| Formula | System | Theory | Remark | Result |
|---|---|---|---|---|
| bare TiN(100) | reaction MoF6 → MoF5* + F* at a full inhibitor layer of bis(dimethylamino)dimethylsilane (bound by SiMe2(NMe2)2 → SiC4H12N* + C2H6N*; 1.1 per nm²), less one molecule per cell,, 1.78 nm² cell, gas at 10 Pa | transition-state theory on rev-vdW-DF2//r2SCAN+rVV10 | not checked against measurements; a higher saddle may lie on the way; the rate leaves out the wait in a deeper state, so may be far too fast; with estimated vibrations | Arrhenius activation energy at 400 °C, relative to the adsorbed state 0.60 eV; common logarithm of the forward reaction rate coefficient (per second, from the adsorbed state) at 400 °C 8.7; lg(k_rev/s⁻¹), T = 400 °C -4.0; decadic logarithm of the reaction probability per incident molecule at 400 °C 0.0 |
| amorphous Si₃N₄ film surface with NH₂ and NH site densities of 4.3 and 4.3 nm⁻², respectively | reaction NH2* + HCOOH → O2CH* + NH3, A = 1.16 nm², P = 10 Pa | transition-state theory on rev-vdW-DF2//r2SCAN+rVV10 | this method missed its lab check on sticking probabilities; its edge-sharing tetrahedra may be unusually reactive; one patch of a glass that a learned potential made; the slab has a lower form | Arrhenius activation energy at 250 °C, relative to the adsorbed state 0.94 eV; common logarithm of the forward reaction rate coefficient (per second, from the adsorbed state) at 250 °C 4.5; lg(k_rev/s⁻¹), T = 250 °C 5.4; decadic logarithm of the reaction probability per incident molecule at 250 °C -4.5 |
| amorphous SiO2 with 4.1 OH per nm² | reaction O-H* + Hf(NMe2)4 → O-Hf(NMe2)3* + HNMe2 (Hf(NMe2)4 = tetrakis(dimethylamido)hafnium) at a full inhibitor layer of butyl(dimethylamino)dimethylsilane (bound by SiMe2(nBu)(NMe2) + H* → SiC6H15* + C2H7N; 2.1 per nm²), 1.45 nm² cell, gas at 10 Pa | transition-state theory on optB88-vdW//r2SCAN+rVV10 | not checked against measurements; from a constrained structure, not a true saddle; one patch of a glass that a learned potential made; the slab has a lower form; the true top may be higher; with estimated vibrations | Arrhenius activation energy at 250 °C, relative to the adsorbed state 1.15 eV; common logarithm of the forward reaction rate coefficient (per second, from the adsorbed state) at 250 °C -1.2; lg(k_rev/s⁻¹), T = 250 °C 1.6; decadic logarithm of the reaction probability per incident molecule at 250 °C -10.1 |
| OH-terminated amorphous Al₂O₃ (7.2 OH nm⁻²) | reaction [C4H9O3P]H* + MoOCl4 → [C4H9O3P]MoOCl3* + HCl at a full inhibitor layer of butylphosphonic acid (bound by BuPO3H2 + OH* → PC4H10O3* + H2O; 5.4 per nm²), A = 1.11 nm², P = 10 Pa | transition-state theory on HSE06-D3(BJ)//r2SCAN+rVV10 | not checked against measurements; from a constrained structure, not a true saddle; one patch of a glass that a learned potential made; the reference layer relaxed to a lower form; the slab has a lower form; the true top may be higher; with estimated vibrations | Arrhenius activation energy at 400 °C, relative to the adsorbed state 1.49 eV; common logarithm of the forward reaction rate coefficient (per second, from the adsorbed state) at 400 °C 1.1; decadic logarithm of the reaction probability per incident molecule at 400 °C -12.2 |